First-principles data

| Compound | Symmetry | Case | Theory | Remark | Result |
|---|---|---|---|---|---|
| AgFeZr₂F₁₁ | C2/m, #12 | - | r2SCANh | - | computed energy gap between occupied and unoccupied states 2.840 eV; maximum local spin moment 3.609 Bohr magnetons |
| Hg3ZnS4 | - | (010) film, about 8 Å thick (on the ordered crystal's own axes) | DFT (r2SCAN) | - | ionization energy 5.9 eV |
| ZrAgCu | P-6m2, #187 | Nb_Zr, 1 in 12 | DFT (r2SCAN) | doubtful | energy of substitution 0.6 eV |
| Ti₃TaS₂Te₅Se | Pm, #6 | - | rVV10 | - | enthalpy of formation -0.8 eV atom⁻¹ |